Crystal, Case, Functional, Result
gaseous Pt(CO)2(PH3), name: dicarbonyl(phosphine)platinum, ωB97X-D3(BJ), center-to-ligand Pt-C separation 1.926 Å; internuclear separation R(Pt–P) 2.303 Å; ∠C–Pt–C 129 deg; smallest angle between Pt–C and Pt–P bonds at the same Pt atom 115 deg; ∠(C–Pt–P)_max 116 deg
gas-phase silylation reaction Pt(CH₂CHCH₂)₂ + SiH₄ → Pt(CH₂CHCH₂)(SiH₃) + CH₃CHCH₂, -, ωB97X-D3(BJ), d(Pt-C) for the reacting bond of reactant 1 2.11 Å; Mayer's bond order for the reacting platinum-carbon bond in the first-listed reactant 1.77; first reactant's Hirshfeld charge on platinum 0.27 e; length of the reacting H–Si bond in the second reactant 1.48 Å; H–Si Mayer bond order in the second reactant (reacting bond) 0.96
"Pt(CH₃)₂(CO)₂ + SiH₂ → Pt(SiH₂CH₃)(CH₃)(CO)₂ (insertion, gas phase)", -, ωB97X-D3(BJ), d(Pt-C) for the reacting bond of reactant 1 2.09 Å; Mayer's bond order for the reacting platinum-carbon bond in the first-listed reactant 0.88; first reactant's Hirshfeld charge on platinum 0.27 e
transition state of the gas-phase ligand exchange Pt(MeCp)(CH3)3 + AlH3 → PtH(CH3)3 + AlH2(MeCp), step 1 of 2 on the singlet surface, ωB97X-D3(BJ), distance between the Pt and C atoms whose bond is broken in the reaction 2.32 Å; MBO of the Pt–C bond that breaks in the reaction 0.94; distance between the Al and H atoms whose bond is broken in the reaction 1.59 Å; MBO of the Al–H bond that breaks in the reaction 0.82; Pt–H distance (bond formed in the reaction) 2.66 Å; MBO(Pt–H) for the bond formed during the reaction 0.11